Calculated properties

Formula & Space group & Case & Theory & Remark & Result & experiment \\
\hline
HfZr3Sb2 & P1, No. 1 & - & r2SCAN & - & density 8.560 g/cm³; mean distance to the nearest neighbour 2.923 Å; lattice constant a 5.847 Å; lattice constant b 5.847 Å; lattice constant c 8.418 Å; mean distance from Zr to its 5 nearest neighbours 2.955 Å & - \\
SrIn2I4 & C2/m, No. 12 & under an applied pressure of 4 GPa & r2SCAN & - & density 5.615 g/cm³; mean distance to the nearest neighbour 3.180 Å; shortest distance from In to its first shell of neighbours 3.135 Å; longest distance from In to its first shell of neighbours 3.691 Å; change in volume -21.48 % & - \\
TiWGe2Si2 & C2, No. 5 & - & r2SCAN & - & density 8.193 g/cm³; mean distance to the nearest neighbour 2.532 Å; lattice constant a 4.756 Å; lattice constant b 8.595 Å; lattice constant c 4.902 Å; β of the conventional cell 118.8 ° & - \\
ZnTlAlSe2STe & P1, No. 1 & - & HSE06 & - & density 5.363 g/cm³; mean distance to the nearest neighbour 2.421 Å; lattice constant a 5.639 Å; lattice constant b 5.665 Å; lattice constant c 7.030 Å; mean distance from Se to its 3 nearest neighbours 2.528 Å & - \\
BeMn4Se2Te3 & Cm, No. 8 & - & HSE06 & not the ground state & density 4.577 g/cm³; mean distance to the nearest neighbour 2.527 Å; lattice constant a 22.29 Å; lattice constant b 4.263 Å; lattice constant c 6.103 Å; β of the conventional cell 105.7 ° & - \\
Ca4BiS2Br & I4/mmm & - & r2SCAN & - & density 3.898 g/cm³; mean distance to the nearest neighbour 3.004 Å; lattice constant a 6.014 Å; lattice constant c 12.09 Å; mean distance from S to its 6 nearest neighbours 3.012 Å & - \\
Hf3B4 & Immm & - & r2SCAN & - & density 11.84 g/cm³; mean distance to the nearest neighbour 2.125 Å; lattice constant a 3.181 Å; lattice constant b 3.492 Å; lattice constant c 14.62 Å; mean distance from the Hf site to its first shell of neighbours 2.536 Å & - \\
Mg2PtAg & Cmmm, No. 65 & - & r2SCAN & - & density 8.824 g/cm³; mean distance to the nearest neighbour 2.784 Å; lattice constant a 6.585 Å; lattice constant b 6.588 Å; lattice constant c 3.050 Å; mean distance from the Ag site to its 12 nearest neighbours 2.913 Å & - \\
Na2Sb2STe2Se & P1, No. 1 & - & r2SCAN & - & density 4.405 g/cm³; mean distance to the nearest neighbour 2.721 Å; lattice constant a 6.256 Å; lattice constant b 6.285 Å; lattice constant c 7.416 Å; mean distance from the Na site to its 5 nearest neighbours 3.140 Å & - \\
As4Se3O4 & Amm2, No. 38 & - & r2SCAN & - & density 5.413 g/cm³; mean distance to the nearest neighbour 2.178 Å; lattice constant a 7.889 Å; lattice constant b 3.465 Å; lattice constant c 13.48 Å; mean distance from the As site to its 4 nearest neighbours 2.189 Å & - \\
In6Te3SeS2 & P1, No. 1 & - & r²SCAN+D3(BJ) & - & density 5.733 g/cm³; mean distance to the nearest neighbour 2.666 Å; lattice constant a 6.571 Å; lattice constant b 6.695 Å; lattice constant c 8.594 Å; mean distance from Se to its 3 nearest neighbours 2.707 Å & - \\
K4PdPtS4 & Cm, No. 8 & - & r2SCAN & - & density 3.910 g/cm³; mean distance to the nearest neighbour 2.701 Å; lattice constant a 11.57 Å; lattice constant b 3.625 Å; lattice constant c 11.87 Å; β of the conventional cell 90.25 ° & - \\
lithium gallate & R-3m, No. 166 & - & HSE06 & - & density 4.194 g/cm³; mean distance to the nearest neighbour 1.818 Å; lattice constant a 2.990 Å; lattice constant c 16.68 Å; mean distance from the Li site to its 2 nearest neighbours 1.755 Å & LiGaO2 (phase not stated): density = 4187 kg/m³, or 4.187 g/cm³ (single crystal, orthorhombic 2mm) \\
MgHg3S3Te & Pmn21, No. 31 & - & r2SCAN & - & density 6.448 g/cm³; mean distance to the nearest neighbour 2.543 Å; lattice constant a 8.487 Å; lattice constant b 7.409 Å; lattice constant c 6.961 Å; mean distance from the Mg site to its 4 nearest neighbours 2.543 Å & - \\
TiGe & Cmcm, No. 63 & - & r2SCAN & - & density 5.585 g/cm³; mean distance to the nearest neighbour 2.620 Å; lattice constant a 3.605 Å; lattice constant b 6.241 Å; lattice constant c 6.369 Å; mean distance from the Ti site to its 10 nearest neighbours 2.930 Å & TiGe (orthorhombic, Pmm2): density = 5.86 g/cm³ \\
BeZnGe2Bi4 & I-4 & - & r2SCAN & - & density 7.344 g/cm³; mean distance to the nearest neighbour 2.616 Å; lattice constant a 6.188 Å; lattice constant c 12.46 Å; mean distance from the Bi site to its 4 nearest neighbours 2.689 Å & - \\
SiGe3O8 & P-4, No. 81 & - & r2SCAN & - & density 3.316 g/cm³; mean distance to the nearest neighbour 1.692 Å; lattice constant a 4.988 Å; lattice constant c 7.526 Å; mean distance from Si to its 4 nearest neighbours 1.625 Å; mean distance from Ge to its 4 nearest neighbours 1.740 Å & - \\
NaIrF6 & R-3 & - & r2SCAN & - & density 4.740 g/cm³; mean distance to the nearest neighbour 1.938 Å & - \\
SnPb6Si & P3m1, No. 156 & - & r2SCAN & - & density 7.596 g/cm³; mean distance to the nearest neighbour 2.857 Å; lattice constant a 4.721 Å; lattice constant c 15.74 Å; mean distance from the Pb site to its 4 nearest neighbours 2.947 Å & - \\
Fr3At2IBr3Cl3 & Cm, No. 8 & - & r2SCAN & - & density 5.298 g/cm³; mean distance to the nearest neighbour 2.933 Å; lattice constant a 17.68 Å; lattice constant b 6.607 Å; lattice constant c 8.766 Å; β of the conventional cell 107.0 ° & - \\
Ca2Cu2Sn & Cmmm, No. 65 & - & PBEsol & - & density 5.050 g/cm³; mean distance to the nearest neighbour 2.749 Å; lattice constant a 4.216 Å; lattice constant b 13.96 Å; lattice constant c 3.643 Å; mean distance from the Ca site to its 6 nearest neighbours 2.968 Å & - \\
C5Si3 & Amm2, No. 38 & - & r2SCAN & - & density 3.052 g/cm³; mean distance to the nearest neighbour 1.747 Å; lattice constant a 2.968 Å; lattice constant b 6.021 Å; lattice constant c 8.789 Å; mean distance from the C site to its 4 nearest neighbours 1.801 Å & - \\
rubidium hexafluoroiridate(V) & R-3m, No. 166 & - & r2SCAN & - & density 4.973 g/cm³; mean distance to the nearest neighbour 2.021 Å; lattice constant a 7.763 Å; lattice constant c 7.516 Å; mean distance from the Rb site to its 12 nearest neighbours 3.013 Å & - \\
Zr4C3O & Cmmm & - & r2SCAN & - & density 6.744 g/cm³; mean distance to the nearest neighbour 2.317 Å; lattice constant a 6.647 Å; lattice constant b 9.348 Å; lattice constant c 3.304 Å; mean distance from the Zr site to its 6 nearest neighbours 2.342 Å & - \\